LDA gives the (010) surface of Pb5S3Te2 (R-3m) (4.3 Å film) an E_vac − E_VBM of 5.0 eV.
r2SCAN gives tetragonal MnPt₉Sn₂ (P4/mmm) a lattice constant a of 3.984 Å and a lattice parameter c of 12.00 Å.
M06-SX predicts that a neutral Y vacancy in Y3NiAl3Ge2 (P31m) (27-atom cell) has a near-Fermi-level density of states (DOS, window half-width ≈ 0.4 eV) of 0.283 states/eV per atom.
HSE06 gives a (0 0 1)-oriented surface of monoclinic YCu₃P₂ (C2/m) (19.0 Å film) a near-Fermi-level density of states (DOS, window half-width ≈ 0.2 eV) of 0.178 states/eV per atom.
PBEsol gives a neutral palladium vacancy in tetragonal Ba₃Pd₄Au₄ (I-42m) (33-atom cell, from the pure elements) an energy of formation of 1.1 eV.
PBEsol gives a (100) film of CoPt2Ni4 (about 8 Å thick (on the ordered crystal's own axes), with Fe for the outermost Pt) a workfunction of 4.6 eV.
PBEsol gives substitutional arsenic on the boron site in w-BN (P6₃mc) (1 in 36) a ΔE_sub of 11.8 eV.
PBEsol gives a neutral Co vacancy in CoS2 (Pa-3) (24-atom cell) a near-Fermi-level density of states (DOS, window half-width ≈ 0.4 eV) of 0.580 states/eV per atom, a near-EF spin polarization of 14.64 %, a net spin magnetisation per cell of 3.247 μ_B and a maximum site-projected spin moment of 0.545 μ_B.